La₂FePdO₆ (space group C2/m, No. 12) / r2SCAN / computed band gap 0.13 eV
CuZnPS₄ (space group I-4, No. 82) / HSE06 / volume 19.4 Å³ per atom
VMoP₂ (space group P-6m2, No. 187) / r2SCAN / phonon-limited resistivity at 300 K along the best direction in r2SCAN 13.73 μΩ cm / ratio of the highest to the lowest resistivity by direction in r2SCAN 1.54 / phonon-limited resistivity at 77 K by Ziman's formula in r2SCAN 1.33 μΩ cm / rise of the phonon-limited resistivity with temperature at 300 K in r2SCAN 0.42 % per K / Drude lifetime of the electrons at 300 K in r2SCAN 14.7 fs / plasma energy in r2SCAN 4.31 eV
ScNi₄H₄ (space group I4/m, No. 87) / PET-OMAD / rise of pressure for each kelvin at fixed volume and 300 K by a learned potential 9.75 MPa/K
BaAuIn₃ (space group I4mm, No. 107) / r2SCAN / resistivity at 300 K of a square wire 8 nm wide in r2SCAN 31.5 μΩ cm
Cd₂P₃Cl (space group C2/c, No. 15) / r2SCAN / electronic permittivity by r2SCAN 7.70
Ca₃Cd₄ (space group I4/mmm, No. 139) / PBE / volume 27.5 Å³ per atom
K₂SeO₃ (space group P-3, No. 147) / HSE06 / computed band gap 5.72 eV
LuMg₂B₆ (space group P6/mmm, No. 191) / r2SCAN / density 5.27 g/cm³ / energy above competing phases 13 meV/atom / cohesive energy 5.37 eV/atom / states at Fermi level 0.18 per eV per atom
Pb₃MgZnTe₅ (space group R3m, No. 160) / r²SCAN with spin-orbit coupling / linear coefficient of the valence edge's spin splitting in r2SCAN 2.39 eV Å / valley splitting of the valence edge in r2SCAN 0.000 meV
Zr6P2O (space group C2/m) / r²SCAN+rVV10 / energy of formation -1.47 eV per atom
ordered Ga₀.₅Al₀.₅Sb (space group R3m, No. 160) / r2SCAN / energy of formation -0.25 eV per atom
CsBrF₂ (space group P4/mmm, No. 123) / r2SCAN / energy of formation -1.87 eV per atom
zirconium chloride (space group P2/c, No. 13) / r²SCAN+rVV10 / computed band gap 3.92 eV
Y₂Sc₂Si₂C (space group I4/mmm, No. 139) / r2SCAN / energy of formation -0.88 eV per atom
ZnGe₂Se₃ (space group P3m1, No. 156) / a calculation of masses (PBEsol's bands fitted to HSE06's, with spin-orbit coupling) / complexity factor of the electrons in HSE06 10.7 / density-of-states mass of the electrons in HSE06 1.41 mₑ / electron mass in HSE06, in the lightest direction 0.23 mₑ / electron mass in HSE06, in the heaviest direction 0.33 mₑ / least vertical distance from the electrons' band to the next, near its edge, in HSE06 1.06 eV / assured complexity factor of the electrons in HSE06 10.7
lithium persulfide (space group P6₃/mmc, No. 194) / r²SCAN+rVV10 with independent particles and HSE06's gap, at long wavelengths / long-wave birefringence by independent particles 0.586 / long-wave refractive index by independent particles 2.22
O3-NaTiS2 (space group R-3m) / r2SCAN / computed band gap 0.00 eV
PbLu₂F₈ (space group C2/m, No. 12) / r2SCAN / depth of the polar well 0.0 meV per atom / barrier to reversing the polarisation 0.0 meV per atom
LuGaAl₂ (space group P4/mmm, No. 123) / r2SCAN / energy of formation -0.46 eV per atom
Li₂WO₃(TeO₃) (space group R3, No. 146) / DD-r²SCANH with spin-orbit coupling / computed band gap 5.19 eV
LiBeGe2P (space group P3m1) / HSE06 / computed least direct gap 1.36 eV
CaSiB (space group P-6m2, No. 187) / r2SCAN / net moment 0.00 μB per atom
LiCaCd (space group Pnma, No. 62) / r²SCAN, for the best-conducting or the mean polarisation (remark: above a zero of ε1 at 3.64 eV that is too damped to count) / energy of the lowest plasmon for the best-conducting or the mean polarisation 8.57 eV